Computed values

With EAM (force field), we obtain for auricupride (AuCu₃) a lowest Γ-point phonon frequency excluding acoustic modes (imaginary reported as negative) of 117.4 cm^-1.
With DFT-PBEsol, we obtain for Zr2Pb2CGe3 (space group Pmm2) a lowest Γ-point phonon frequency excluding acoustic modes (imaginary reported as negative) of -104.3 cm^-1.
Calculations on Zn₂Sb (space group No. 194) with DFT-PBEsol yield a lowest Γ-point phonon frequency excluding acoustic modes (imaginary reported as negative) of 30.04 cm^-1.
With rVV10, we obtain for ordered SnS₁.₅Se₀.₅ (space group No. 164) a lowest Γ-point phonon frequency excluding acoustic modes (imaginary reported as negative) of 61.81 cm^-1.
Calculations on ordered LaW₂Si₀.₅Ge₁.₅C (space group No. 107) (+1.6% strain along [110], no Poisson relaxation) with PET-MAD-S 1.6 (machine-learned potential) yield a lowest Γ-point phonon frequency excluding acoustic modes (imaginary reported as negative) of 81.64 cm^-1.
Calculations on Hf₂Ge (space group No. 140) (shear strain of +1.5% between the [001] and [110] directions) with DFT-r2SCAN yield a lowest Γ-point phonon frequency excluding acoustic modes (imaginary reported as negative) of 93.04 cm^-1.
Calculations on Pd₃Cu₂Ge (space group No. 65) (-3% strain along [010], no Poisson relaxation) with PET-MAD-S 1.6 (machine-learned potential) yield a lowest Γ-point phonon frequency excluding acoustic modes (imaginary reported as negative) of 97.69 cm^-1.
Calculations on Zr₂InN (space group No. 166) with DFT-HSE06 yield a lowest Γ-point phonon frequency excluding acoustic modes (imaginary reported as negative) of 90.83 cm^-1.